Zr segregated at the Σ5 (210)[001] symmetric tilt grain boundary in fcc Cu, one segregated atom for every 0.86 nm² of boundary; RPBE (remark: the same calculation in r2SCAN missed its lab check); segregation energy from a substitutional site in bulk Cu (negative if bound) (most stable site): -0.88 eV